Simulation summary

Fd-3m Ge_(1−x)P_x with x = 1.85% (8.1×10²⁰ substitutional P atoms per cm³), neutral dopants in a periodic supercell, undoped r2SCAN lattice parameters, without SOC, CBM taken at L
functional: r2SCAN
remark: the same calculation in HSE06 missed its lab check
rise of the absorption edge (undoped host with as many electrons in rigid bands): 0.525 eV
optical effective mass (undoped host with as many electrons in rigid bands): 0.176 m_e
unscreened plasma energy (undoped host with as many electrons in rigid bands): 2.52 eV

monoclinic β-Ga2O3 (C2/m) with 2.5% of the Ga atoms replaced by Zr (9.5×10²⁰ cm⁻³), periodically repeated neutral dopants, site with 6 O neighbors, r2SCAN lattice constants of the pristine host, no SOC
functional: r2SCAN
remark: the same calculation in HSE06 missed its lab check
rise of the absorption edge (undoped host with as many electrons in rigid bands): 1.048 eV
optical effective mass (undoped host with as many electrons in rigid bands): 0.426 m_e
unscreened plasma energy (undoped host with as many electrons in rigid bands): 1.76 eV

InAs (F-43m) with Cd on 3.12% of the In sites (5.6×10²⁰ cm⁻³), periodic array of neutral dopants, at the undoped r2SCAN+rVV10 lattice, no spin-orbit coupling
functional: TASK on r²SCAN geometries
remark: the same calculation in HSE06 missed its lab check
rise of the absorption edge (undoped host with as many holes in rigid bands): 0.365 eV
optical effective mass (undoped host with as many holes in rigid bands): 0.460 m_e
unscreened plasma energy (undoped host with as many holes in rigid bands): 1.29 eV

R3m-phase InGaZnO4 doped on the In site at Hf/(Hf + In) = 25 at.% (3.1×10²¹ Hf atoms/cm³), Ga/Zn layer-ordered crystal, periodic neutral dopants, pristine r2SCAN cell, no SOC
functional: TASK on r²SCAN geometries
remark: the same calculation in HSE06 missed its lab check
rise of the absorption edge (undoped host with as many electrons in rigid bands): 1.906 eV
optical effective mass (undoped host with as many electrons in rigid bands): 0.655 m_e
unscreened plasma energy (undoped host with as many electrons in rigid bands): 2.54 eV